{"formula": "B5PAs3Sb", "sg": "R3m", "case": "(11-20) surface, 3.4 Å film", "xc": "MS-PBEl", "EA [eV]": 3.98}
{"formula": "ordered Mg0.25Hg0.75Te", "sg": "R3m", "case": "(11-20)-oriented surface, slab thickness = 4.6 Å", "xc": "r²SCAN", "EA [eV]": 3.53}
{"formula": "RbTiSe2", "sg": "C2/c", "case": "(001)-oriented surface, slab thickness = 8.3 Å", "xc": "r²SCAN", "EA [eV]": 3.84}
{"formula": "SrTiN2", "sg": "P4/nmm", "case": "(100) surface, 5.8 Å film", "xc": "vdW-DF3-opt2", "EA [eV]": 2.24}
{"formula": "Ca2MnI6", "case": "two-dimensional structure", "xc": "r²SCAN", "EA [eV]": 3.44}
{"formula": "HgZn2O3", "sg": "Fdd2", "case": "(010) surface, 10.2 Å film", "xc": "r²SCAN", "EA [eV]": 5.04}
{"formula": "SrCuSb", "sg": "P6_3/mmc", "case": "(11-20)-oriented surface, slab thickness = 4.5 Å", "xc": "r²SCAN", "EA [eV]": 2.58}
{"formula": "ordered Mg0.5Hg0.5S", "sg": "Pna2_1", "case": "(010)-oriented surface, slab thickness = 4.1 Å", "xc": "AM05", "EA [eV]": 3.41}
{"formula": "Na2MgSnSe4", "sg": "I-4", "case": "(100)-oriented surface, slab thickness = 10.3 Å", "xc": "HISS", "EA [eV]": 3.79}
{"formula": "HfTe5", "sg": "Cm", "case": "sheet, 3 layers", "xc": "r2SCAN+rVV10", "remark": "doubtful", "EA [eV]": 4.38}
{"formula": "YNiO3", "sg": "Pnma", "case": "(100)-oriented surface, slab thickness = 5.5 Å", "xc": "GGA-PBEsol", "EA [eV]": 5.13}
{"formula": "LiPF6", "sg": "Fm-3m", "case": "(001)-oriented surface, slab thickness = 14.6 Å", "xc": "r²SCAN", "EA [eV]": 1.51}
{"formula": "Mg3SSe2", "sg": "Immm", "case": "(100)-oriented surface, slab thickness = 5.7 Å", "xc": "HSE", "EA [eV]": 3.93}
{"formula": "HfTiSSe3", "case": "two-dimensional structure", "xc": "HSE12", "EA [eV]": 5.10}
{"formula": "rutile HfO2", "case": "(001)-oriented surface, slab thickness = 6.4 Å", "xc": "GGA-PBEsol", "EA [eV]": 2.25, "experimental value": "HfO2 (phase not stated): electron affinity = 2.5 eV"}
{"formula": "YTaN2O", "sg": "Pmc2_1", "case": "(110)-oriented surface, slab thickness = 6.3 Å", "xc": "HSEsol", "EA [eV]": 3.61}